first transition state in the aqueous cleavage of the Si-N bond of Si(OSiH3)3-NHSiH3 (a cluster model of silicon oxynitride) by water (helped by H3PO4), 3 further explicit waters, etchant at 1 mol/L, associative path; at this point: Si-O forms by B3LYP-D4/C-PCM → Si–N distance to the leaving group 1.866 Å, unsigned wavenumber of the imaginary mode 109 cm^-1, length of the forming Si–O bond 2.288 Å, attack angle relative to the bond to the leaving group 178 deg
first transition state in the aqueous cleavage of the Si-N bond of Si(NH2)3-NHSiF3 (a cluster model of silicon nitride) by acid hydrolysis with H3O⁺, 3 further explicit waters, etchant at 1 mol/L, associative path; at this point: Si-O forms by B3LYP-D4/C-PCM (remark: the vibrations don't confirm a saddle) → Si–N distance to the leaving group 1.714 Å, length of the forming Si–O bond 2.714 Å, attack angle relative to the bond to the leaving group 80 deg